{"compound": "RbK2OCl", "space_group": "P4/mbm", "method": "r2SCAN+rVV10", "B0 [GPa]": 23}